Computed values

When an atomically thin sheet of Br2I2PbSn is calculated with HSEsol, the computed band gap is 2.69 eV.